We ran GGA-PBE on Br substituting for Se in Mg4SSeTe2 (space group Pm) (1 in 4) (remark: doubtful: the moment doesn't fit the electron count, so bands are partly filled on this k-mesh) and found that its total spin magnetic moment of the cell is 0.831 Bohr magnetons and its largest local magnetic moment (spin contribution) is 0.071 Bohr magnetons.
We ran GGA-PBE on vanadium incorporated on the Hf sublattice (site 3 of 3) in monoclinic ordered Hf1.5Zr1.5N2O3 (space group Cm) (doped with 16.7% vanadium) and found that its total spin magnetic moment of the cell is 1 Bohr magnetons and its largest local magnetic moment (spin contribution) is 0.795 Bohr magnetons.
When a neutral Sn vacancy in wurtzite SnC (space group P63mc) (36-atom cell) is calculated with GGA-PBEsol (remark: doubtful: the moment doesn't fit the electron count, so bands are partly filled on this k-mesh), the total spin magnetic moment of the cell is 1.103 Bohr magnetons and the largest local magnetic moment (spin contribution) is 0.315 Bohr magnetons.
We ran GGA-PBE on the point defect Cd_Ga in tetragonal Ga2MoO6 (space group P42/mnm) (on 1 of 8 sublattice sites) and found that its total spin magnetic moment of the cell is 0.909 Bohr magnetons and its largest local magnetic moment (spin contribution) is 0.367 Bohr magnetons.
When a neutral Al-on-Fe antisite (site 1 of 2) in BiFe2AlO6 (space group R3) (40-atom cell) is calculated with GGA-PBE, the total spin magnetic moment of the cell is 5 Bohr magnetons and the largest local magnetic moment (spin contribution) is 3.781 Bohr magnetons.
When C substituting for N in Ge3N4 (space group I-43d) (1 in 16) is calculated with optB88-vdW, the total spin magnetic moment of the cell is 1 Bohr magnetons and the largest local magnetic moment (spin contribution) is 0.368 Bohr magnetons.
When a neutral La-on-Nb antisite (site 2 of 2) in LaYNb2O8 (space group C2) (24-atom cell) is calculated with GGA-PBEsol, the total spin magnetic moment of the cell is 2 Bohr magnetons and the largest local magnetic moment (spin contribution) is 0.346 Bohr magnetons.
When the point defect Ga_Si in zinc silicate-II (on 1 of 4 sublattice sites) is calculated with DFT-LDA, the total spin magnetic moment of the cell is 1 Bohr magnetons and the largest local magnetic moment (spin contribution) is 0.131 Bohr magnetons.
We ran GGA-PBE on the neutral point defect Zn_La in rhombohedral ZnLa2TiO6 (space group R-3) (calculated in a cell of 30 atoms) (remark: doubtful: the moment doesn't fit the electron count, so bands are partly filled on this k-mesh) and found that its total spin magnetic moment of the cell is 0.518 Bohr magnetons and its largest local magnetic moment (spin contribution) is 0.034 Bohr magnetons.
We ran DFT-LDA on the neutral point defect v_Ge in rhombohedral ordered MgSn0.5Ge0.5O3 (space group R3) (calculated in a cell of 40 atoms) and found that its total spin magnetic moment of the cell is 4 Bohr magnetons and its largest local magnetic moment (spin contribution) is 0.531 Bohr magnetons.
When the point defect Cl_O in tetragonal manganese dioxide (MnO2) (space group P42nm) (on 1 of 24 sublattice sites) is calculated with GGA-PBE (remark: doubtful), the total spin magnetic moment of the cell is 0.468 Bohr magnetons and the largest local magnetic moment (spin contribution) is 2.688 Bohr magnetons.
We ran PBE+D3 on the point defect Ga_Zn in trigonal Mg2ZnO3 (space group P-3m1) (on 1 of 4 sublattice sites) (remark: doubtful) and found that its total spin magnetic moment of the cell is 0.106 Bohr magnetons and its largest local magnetic moment (spin contribution) is 0.067 Bohr magnetons.